First-principles data

When KSbO2S (P4mm, No. 99) (sheared by +4.5% between the [001] and [110] axes) is calculated with MACE-MPA-0 (machine-learned potential), the energy relative to the unstrained cell is 2.900 meV/atom and the shear stress is 1.053 GPa. We ran MACE-MPA-0 (machine-learned potential) on YSc4In3N8 (Pm) (+2% biaxial strain in the (001) plane, other dimensions held) and found that its energy relative to the unstrained cell is 12.47 meV/atom and its mean in-plane stress, positive in tension is 7.637 GPa. When TaNb4C5 (C2/m) (+1.5% uniaxial strain along [010]) is calculated with PET-OMAD-S (machine-learned potential), the energy relative to the unstrained cell is 2.241 meV/atom and the uniaxial stress, positive in tension is 4.474 GPa. We ran PET-OMat-S (machine-learned potential) on BaSrNiWO6 (F-43m, No. 216) (-1.6% uniaxial deformation along [001]) and found that its energy relative to the unstrained cell is 1.686 meV/atom and its uniaxial stress, positive in tension is -2.626 GPa. When MnP-type NiSi (Pnma) (-0.8% biaxial strain in the (001) plane) is calculated with CHGNet 0.3.0 (machine-learned potential), the energy relative to the unstrained cell is 0.587 meV/atom and the mean in-plane stress, positive in tension is -1.004 GPa. When LiBi8InTe14 (P2/m, No. 10) (-4.5% uniaxial deformation along [010]) is calculated with PET-OMat-S+D3(BJ) (machine-learned potential), the energy relative to the unstrained cell is 8.779 meV/atom and the uniaxial stress, positive in tension is -1.980 GPa. When a freestanding sheet of W2MoS3Se3 (uniaxial strain ε_yy = +1.2%, y in-plane and ⊥ shortest lattice vector) is calculated with r2SCAN, the energy relative to the unstrained cell is 1.659 meV/atom and the uniaxial stress, positive in tension is 1.504 N/m. When Na2ZnHfO4 (C2/m) (+1.2% shear strain between [010] and [100]) is calculated with PBE, the energy relative to the unstrained cell is 0.251 meV/atom and the shear stress is 0.554 GPa. We ran PET-OMat-S (machine-learned potential) on In2Ga2AlP5 (R3m, No. 160) ((0001) biaxial strain, ε = -1.2%) and found that its energy relative to the unstrained cell is 3.084 meV/atom and its mean in-plane stress, positive in tension is -1.836 GPa. We ran LDA on CdCl2 (R-3m) (+0.75% uniaxial strain along [1-100]) and found that its energy relative to the unstrained cell is 0.205 meV/atom and its uniaxial stress, positive in tension is 0.374 GPa. When MgZnO2 (P3m1, No. 156) ((0001) biaxial strain, ε_∥ = +1.5%, ε_⊥ = 0) is calculated with PBEsol, the energy relative to the unstrained cell is 4.711 meV/atom and the mean in-plane stress, positive in tension is 4.420 GPa. When MgZn4O5 (Imm2, No. 44) (+1.2% uniaxial deformation along [010]) is calculated with PBEsol, the energy relative to the unstrained cell is 0.540 meV/atom and the uniaxial stress, positive in tension is 1.296 GPa. When Pb2HfTiO6 (Fm-3m, No. 225) ((001) biaxial strain, ε_∥ = +2.25%, ε_⊥ = 0) is calculated with r2SCAN, the energy relative to the unstrained cell is 16.77 meV/atom and the mean in-plane stress, positive in tension is 8.989 GPa. We ran SevenNet-l3i5 (machine-learned potential) on W3MoIr2Cu2 (Pm, No. 6) ((010) biaxial strain, ε = +1.5%) and found that its energy relative to the unstrained cell is 8.221 meV/atom and its mean in-plane stress, positive in tension is 5.734 GPa. We ran MACE-MPA-0 (machine-learned potential) on NaLiTi2O4 (C2/m) (-2% biaxial strain in the (001) plane) and found that its energy relative to the unstrained cell is 6.872 meV/atom and its mean in-plane stress, positive in tension is -5.487 GPa. When hcp Ru (P6_3/mmc, No. 194) ((10-10) biaxial strain, ε = -2.4%) is calculated with GFN1-xTB (tight binding), the energy relative to the unstrained cell is 25.43 meV/atom and the mean in-plane stress, positive in tension is -13.49 GPa. When RbCuTiN2 (P-4m2, No. 115) ((110) biaxial strain, ε_∥ = +1.6%, ε_⊥ = 0) is calculated with PET-OMat-S+D3(BJ) (machine-learned potential), the energy relative to the unstrained cell is 5.070 meV/atom and the mean in-plane stress, positive in tension is 2.963 GPa. We ran vdW-DF-cx on LiLaPbP2 (Pmmm, No. 47) ((001) biaxial strain, ε = -0.75%) (remark: doubtful) and found that its energy relative to the unstrained cell is 1.155 meV/atom. We ran PBEsol on GaAl4Sb5 (Imm2, No. 44) ((010) biaxial strain, ε = -2.25%) and found that its energy relative to the unstrained cell is 10.24 meV/atom and its mean in-plane stress, positive in tension is -2.504 GPa. When InGaN2 (P3m1, No. 156) ((10-10) biaxial strain, ε_∥ = +2%, ε_⊥ = 0) is calculated with PBEsol, the energy relative to the unstrained cell is 11.46 meV/atom and the mean in-plane stress, positive in tension is 6.783 GPa. We ran PBEsol on GaSbSeTe2 (Imm2, No. 44) (uniaxial [001] strain of +1.5%, laterally clamped) and found that its energy relative to the unstrained cell is 1.655 meV/atom and its uniaxial stress, positive in tension is 1.382 GPa. When wurtzite InN (P63mc) (-4.5% biaxial strain in the (10-10) plane, other dimensions held) is calculated with AM05, the energy relative to the unstrained cell is 59.81 meV/atom and the mean in-plane stress, positive in tension is -14.64 GPa. We ran r2SCAN on CsRbSn2Br6 (P4/mmm, No. 123) ((100) biaxial strain, ε = +1%) (remark: doubtful) and found that its energy relative to the unstrained cell is 1.195 meV/atom. When a freestanding sheet of WTe2 (isotropic in-plane strain of +3%) is calculated with WC, the energy relative to the unstrained cell is 21.70 meV/atom and the mean in-plane stress, positive in tension is 2.976 N/m.